First-principles data

| crystal | case | functional | remark | reaction energy per added molecule (from 4.4 to 5.1 per nm²) [eV] | reaction energy per added molecule (from 5.1 to 5.7 per nm²) [eV] | reaction energy per added molecule (from 5.7 to 6.3 per nm²) [eV] | reaction energy per added molecule (from 6.3 to 7 per nm²) [eV] |
|---|---|---|---|---|---|---|---|
| clean ruthenium (0001) surface | inhibitor layer of butanoic acid (bound by nPrCOOH → C4H7O2* + ½ H2), 1.57 nm² periodic slab model | rev-vdW-DF2//r²SCAN+rVV10 | r2SCAN+rVV10 missed its lab check on layers' densities and losses | -1.47 | -1.21 | -0.96 | 0.99 |